DFT results

* TiF<sub>4</sub> on C<sub>2</sub>H<sub>5</sub>-covered, Al-terminated Al<sub>3</sub>Ti(110) (C<sub>2</sub>H<sub>5</sub> coverage 5.7 nm⁻²), cell cross-section 1.4 nm^2: rev-vdW-DF2 (remark: the surface itself rearranges; the layer rearranges into a higher form than its reference, and a lower one may exist; an adsorbed state may be short-lived) ΔΦ (after minus before adsorption) -0.09 eV, highest unscaled harmonic adsorbate frequency ω<sub>max</sub> 509 cm-1